| formula | space group | case | functional | remark | result |
|---|---|---|---|---|---|
| monoclinic BaCF | C2/m | biaxially strained by -1.2% in the (001) plane | DFT-r2SCAN | - | maximum first-shell bond length around barium 2.953 angstrom; ε⊥ (normal to the (001) plane) 1.288 % |
| monoclinic BaSr5SSe3Te2 | Cm | -0.8% uniaxial strain parallel to [100] | DFT-HSE06 | - | maximum first-shell bond length around barium 3.337 angstrom; mean transverse strain ε_trans 0.143 % |
| BaSrAl4S4Se4 | C222 | at 4 GPa | DFT-r2SCAN | - | maximum first-shell bond length around barium 3.219 angstrom; volume change -8.987 % |
| Ba3Mg2As4 | C2/m | at 6 GPa | DFT-r2SCAN | - | maximum first-shell bond length around barium 3.514 angstrom; volume change -10.54 % |
| orthorhombic barium magnesium oxide BaMg2O3 | Immm | - | DFT-r2SCAN | - | maximum first-shell bond length around barium 2.911 angstrom |
| Ba4SrAu2S7O | Cm | +1.5% biaxial strain in the (100) plane | DFT-HSE06 | - | maximum first-shell bond length around barium 3.855 angstrom |
| Ba2LaRuO6 | P-1 | -0.5% biaxial strain in the (100) plane | DFT-HSE06 | not the ground state | maximum first-shell bond length around barium 3.370 angstrom; ε⊥ (normal to the (100) plane) 0.580 % |
| orthorhombic rubidium barium tantalum oxide RbBa2TaO5 | Immm | biaxially strained by -0.8% in the (010) plane | DFT-r2SCAN | - | maximum first-shell bond length around barium 2.742 angstrom; ε⊥ (normal to the (010) plane) 0.632 % |
| Ba2CdB2O6 | C2/m | +2% uniaxial strain along [010] | DFT-r2SCAN | - | maximum first-shell bond length around barium 2.921 angstrom; mean transverse strain ε_trans -0.739 % |
| monoclinic barium bismuth niobium oxide Ba2BiNbO6 | C2/m | +0.8% uniaxial strain parallel to [001] | DFT-r2SCAN | - | maximum first-shell bond length around barium 2.844 angstrom; mean transverse strain ε_trans -0.258 % |
| Ba2SrPbSe4 | P2/m | +2.25% biaxial strain in the (001) plane | DFT-r2SCAN | - | maximum first-shell bond length around barium 3.310 angstrom; ε⊥ (normal to the (001) plane) -2.189 % |
| orthorhombic Ba2MgInZn2Ga4 | C222 | biaxially strained by -0.5% in the (001) plane | DFT-r2SCAN | - | maximum first-shell bond length around barium 3.630 angstrom; ε⊥ (normal to the (001) plane) 0.332 % |